Computed values

| formula | space group | system | theory | result |
|---|---|---|---|---|
| CaLaCoN2 | Pnma | - | r²SCAN | net magnetic moment 0.00 μB/atom |
| La2O | P4/mmm | (201) surface | r²SCAN | surface energy 0.86 J/m2 |
| zinc titanium molybdenum oxide ZnTiMoO₆ | #146 | gap: own, wavelength: 532, thickness: 500 | r2SCAN with independent particles and r2SCANh's gap | spread of the onset of absorption between polarisations 0.02 eV; absorption coefficient at 532 nm 0.00 per μm; limiting solar efficiency of a film 500 nm thick 0.0 %; electronic permittivity by independent particles 5.17; Abbe number 18.2 |
| Na-Sr-Ca-Au compound NaSrCaAu₂ | #136 | - | r²SCAN | resistivity at 300 K of a square wire 8 nm wide in r2SCAN 50.4 μΩ cm |